HfSnO4 [I41/amd]; PBE; highest phonon frequency at q = 0 for the cell used in the calculation 813.5 cm⁻¹
Zr2TiSnO8 [I-4m2]; LDA+U; highest phonon frequency at q = 0 for the cell used in the calculation 876.6 cm⁻¹